Simulation summary

Crystal; Case; Functional; Remark; Result
a-InGaZnO (In:Ga:Zn = 4:2:3); Ga atom (bonded to 4 O at 1.83 to 1.91 Å), no defects, quench #5; r2SCAN with semicore states; "such values missed their lab check; a learned potential made the glass"; C_Q (e²qQ/h) of ⁷¹Ga -14.8 MHz
amorphous InGaZnO4; "Ga atom (bonded to 6 O; 3.82 Å from the defect) at interstitial H (charge -1; as a hydroxyl; nearest metals Ga at 2.3 Å, Ga at 2.4 Å, Ga at 2.7 Å, Zn at 2.7 Å and Zn at 2.7 Å)"; r2SCAN; "such values missed their lab check; a learned potential made the glass; the structure isn't a minimum in HSE06; it may ionize in a larger cell; metals trap two of the electrons, and in HSE06 such forms are almost never as stable as charge +1; includes a lasting rearrangement of the glass"; "C_Q (e²qQ/h) of ⁷¹Ga -15.6 MHz; electric field gradient asymmetry parameter 0.77"
amorphous Ga2O3 (a-Ga2O3); "Ga atom (bonded to 4 O; 3.22 Å from the defect) at interstitial H (charge -1; as H on metal; nearest metals Ga at 1.5 Å, Ga at 3.0 Å, Ga at 3.1 Å, Ga at 3.1 Å and Ga at 3.2 Å)"; LAK on r2SCAN geometries; "such values missed their lab check; a learned potential made the glass; usually not the lowest form at this charge"; C_Q (e²qQ/h) of ⁷¹Ga 28.9 MHz
a-InGaZnO (In:Ga:Zn = 2:3:1); "Ga atom (bonded to 5 O; 2.63 Å from the defect) at interstitial H (charge -1; as a hydroxyl; nearest metals Ga at 2.5 Å, Ga at 2.6 Å, Ga at 2.6 Å, In at 2.9 Å and In at 2.9 Å)"; HSE06 on r2SCAN geometries; "such values missed their lab check; a learned potential made the glass; it may ionize in a larger cell; metals trap two of the electrons, and in HSE06 such forms are almost never as stable as charge +1; the sign means little, as η is near 1"; C_Q (e²qQ/h) of ⁷¹Ga 26.6 MHz
non-crystalline Ga-Zn oxide of metal composition Ga:Zn = 1:1; "Ga atom (bonded to 4 O; 3.61 Å from the defect) at an O vacancy (charge 0; the missing O was bonded to 1 Ga and 3 Zn; nearest metals Ga at 1.6 Å, Zn at 1.8 Å, Zn at 2.5 Å, Zn at 2.7 Å and Ga at 3.6 Å)"; LAK on r2SCAN geometries; "such values missed their lab check; a learned potential made the glass"; C_Q (e²qQ/h) of ⁷¹Ga 26.0 MHz
non-crystalline In-Ga oxide of metal composition In:Ga = 1:1; Ga atom (bonded to 4 O at 1.83 to 1.91 Å), no defects, quench #1; r2SCAN with semicore states; "such values missed their lab check; a learned potential made the glass"; C_Q (e²qQ/h) of ⁷¹Ga 38.1 MHz
amorphous In-Ga-Zn oxide (In:Ga:Zn = 2:2:1); "Ga atom (bonded to 4 O; 3.17 Å from the defect) at interstitial H (charge -1; as H on metal; nearest metals In at 1.8 Å, In at 1.9 Å, Ga at 2.7 Å, Ga at 3.2 Å and In at 3.4 Å)"; HSE06 on r2SCAN geometries; "such values missed their lab check; a learned potential made the glass; usually not the lowest form at this charge"; C_Q (e²qQ/h) of ⁷¹Ga 15.7 MHz
a-InGaZnO (In:Ga:Zn = 2:1:1); "Ga atom (bonded to 5 O; to 4 O without the defect; 3.09 Å from the defect) at interstitial H (charge -1; as a hydroxyl; nearest metals Ga at 2.4 Å, In at 2.5 Å, In at 2.6 Å, Zn at 2.7 Å and In at 3.0 Å)"; HSE06 on r2SCAN geometries; "such values missed their lab check; a learned potential made the glass; it may ionize in a larger cell; metals trap two of the electrons, and in HSE06 such forms are almost never as stable as charge +1"; C_Q (e²qQ/h) of ⁷¹Ga 18.5 MHz
non-crystalline Ga-Zn oxide of metal composition Ga:Zn = 5:1; "Ga atom (bonded to 5 O; 3.53 Å from the defect) at an O vacancy holding one H (charge -1; as H on metal; the missing O was bonded to 3 Ga; nearest metals Ga at 1.3 Å, Ga at 2.0 Å, Ga at 2.4 Å, Ga at 3.0 Å and Ga at 3.5 Å)"; HSE06 on r2SCAN geometries; "such values missed their lab check; a learned potential made the glass; metals trap two of the electrons, and in HSE06 such forms are almost never as stable as charge +1"; C_Q (e²qQ/h) of ⁷¹Ga 12.1 MHz
amorphous In-Ga-Zn oxide (In:Ga:Zn = 1:3:2); Ga atom (bonded to 4 O at 1.81 to 1.88 Å), defect-free, quenched sample 5; HSE06 on r2SCAN geometries; "such values missed their lab check; a learned potential made the glass"; C_Q (e²qQ/h) of ⁷¹Ga -19.4 MHz
non-crystalline In-Ga oxide of metal composition In:Ga = 1:5; "Ga atom (bonded to 4 O; 3.81 Å from the defect) at an O vacancy holding two H (charge 0; as two H on metals; the missing O was bonded to 3 Ga; nearest metals Ga at 2.0 Å, Ga at 2.0 Å, Ga at 2.5 Å, Ga at 3.2 Å and Ga at 3.6 Å)"; HSE06 on r2SCAN geometries; "such values missed their lab check; a learned potential made the glass"; C_Q (e²qQ/h) of ⁷¹Ga 21.1 MHz
a-InGaZnO (In:Ga:Zn = 2:1:2); "Ga atom (bonded to 4 O; 2.31 Å from the defect) at an O vacancy holding two H (charge +2; as one H on metal and a hydroxyl; the missing O was bonded to 2 In, 1 Ga and 1 Zn; nearest metals Zn at 1.9 Å, In at 2.2 Å, Ga at 2.4 Å, In at 2.6 Å and Zn at 3.2 Å)"; HSE06 on r2SCAN geometries; "such values missed their lab check; a learned potential made the glass"; C_Q (e²qQ/h) of ⁷¹Ga 9.5 MHz